Relaxed structures from a DFT study of gaseous Sc(OH)(OiPr)2; name: hydroxodiisopropoxoscandium

They can include metastable forms and fragments. An ion may have rearranged or come apart. Learned potentials proposed many of the starting structures.

The neutral form of Sc(OH)(OiPr)2 (6 C, 15 H, 3 O and 1 Sc atoms, singlet), relaxed in ωB97X-D3(BJ):
25
pbc="F F F"
Sc -0.967 1.294 -1.084
O -1.853 2.668 -2.029
H -2.307 3.359 -2.506
C -1.59 -1.522 1.57
C -2.323 -1.35 0.241
C -2.088 -2.532 -0.697
O -1.913 -0.162 -0.382
H -1.771 -0.653 2.223
H -1.925 -2.428 2.099
H -0.504 -1.601 1.393
H -3.41 -1.277 0.445
H -2.444 -3.474 -0.25
H -1.011 -2.634 -0.913
H -2.62 -2.377 -1.649
C 2.381 -0.114 0.382
C 2.224 1.172 -0.427
C 2.703 2.399 0.345
O 0.884 1.34 -0.806
H 3.434 -0.294 0.65
H 1.791 -0.048 1.312
H 2.016 -0.978 -0.195
H 2.833 1.082 -1.349
H 3.769 2.311 0.611
H 2.122 2.511 1.275
H 2.568 3.308 -0.26

The cation of Sc(OH)(OiPr)2 (6 C, 15 H, 3 O and 1 Sc atoms, charge +1, doublet), relaxed in ωB97X-D3(BJ):
25
pbc="F F F"
Sc -1.229 1.167 -0.394
O -1.07 1.167 -2.223
H -1.116 0.908 -3.147
C -0.565 -2.303 1.445
C -1.871 -1.635 1.037
C -2.613 -2.39 -0.057
O -1.591 -0.304 0.587
H -0.052 -1.717 2.223
H -0.76 -3.307 1.851
H 0.102 -2.411 0.574
H -2.521 -1.531 1.922
H -2.876 -3.401 0.286
H -1.982 -2.485 -0.956
H -3.544 -1.871 -0.33
C 2.16 2.961 -0.895
C 1.735 1.992 0.287
C 2.013 0.533 -0.029
O 0.406 2.274 0.444
H 3.241 2.804 -1.02
H 1.625 2.679 -1.813
H 1.957 4.007 -0.63
H 2.281 2.375 1.172
H 3.094 0.364 -0.144
H 1.526 0.236 -0.975
H 1.65 -0.112 0.785

The anion of Sc(OH)(OiPr)2 (6 C, 15 H, 3 O and 1 Sc atoms, charge -1, doublet), relaxed in ωB97X-D3(BJ):
25
pbc="F F F"
Sc -0.938 1.862 0.1
O -1.721 2.659 -1.499
H -2.627 2.718 -1.805
C -0.81 -1.693 1.086
C -2.115 -0.907 1.259
C -3.283 -1.615 0.563
O -1.983 0.387 0.782
H 0.018 -1.163 1.583
H -0.887 -2.711 1.507
H 2.089 -0.966 -0.535
H -2.346 -0.877 2.349
H -3.442 -2.633 0.961
H -3.085 -1.686 -0.52
H -4.209 -1.034 0.701
C 2.165 -0.235 -1.358
C 2.12 1.19 -0.793
C 3.298 1.447 0.152
O 0.92 1.415 -0.141
H 3.1 -0.425 -1.914
H -0.559 -1.769 0.015
H 1.313 -0.396 -2.037
H 2.22 1.892 -1.652
H 4.269 1.311 -0.358
H 3.247 0.754 1.009
H 3.245 2.475 0.546

The neutral form of Sc(OH)(OiPr) (3 C, 8 H, 2 O and 1 Sc atoms, doublet), relaxed in ωB97X-D3(BJ):
14
pbc="F F F"
Sc -0.99 -1.694 1.833
O 0.154 -3.162 1.968
H 0.875 -3.773 1.825
C 0.486 1.674 0.286
C -0.554 0.712 -0.281
C -0.057 -0.001 -1.535
O -0.914 -0.233 0.699
H 0.742 2.457 -0.445
H 1.407 1.126 0.547
H 0.104 2.16 1.197
H -1.462 1.29 -0.541
H -0.825 -0.692 -1.915
H 0.85 -0.584 -1.306
H 0.186 0.721 -2.332

The cation of Sc(OH)(OiPr) (3 C, 8 H, 2 O and 1 Sc atoms, charge +1, singlet), relaxed in ωB97X-D3(BJ):
14
pbc="F F F"
Sc -0.585 -1.792 1.914
O 0.468 -3.163 1.388
H 1.075 -3.726 0.897
C 0.339 1.753 0.373
C -0.595 0.663 -0.126
C -0.114 -0.022 -1.394
O -0.743 -0.33 0.916
H 0.415 2.553 -0.379
H 1.35 1.351 0.546
H -0.036 2.201 1.306
H -1.605 1.077 -0.279
H -0.81 -0.815 -1.706
H 0.886 -0.46 -1.243
H -0.046 0.709 -2.213

The anion of Sc(OH)(OiPr) (3 C, 8 H, 2 O and 1 Sc atoms, charge -1, singlet), relaxed in ωB97X-D3(BJ):
14
pbc="F F F"
Sc -0.744 -1.632 2.055
O -0.041 -3.374 1.787
H 0.409 -4.112 1.386
C 0.326 1.884 0.208
C -0.504 0.673 -0.229
C 0.16 -0.067 -1.396
O -0.71 -0.184 0.841
H 0.455 2.605 -0.619
H 1.321 1.552 0.55
H -0.167 2.392 1.051
H -1.488 1.05 -0.585
H -0.457 -0.931 -1.692
H 1.147 -0.447 -1.084
H 0.292 0.591 -2.272
